formula  symmetry  method  average As-site bond length (5 nearest neighbors) [Å]
AsS2  C2/m  r2SCAN+D3(BJ)  2.526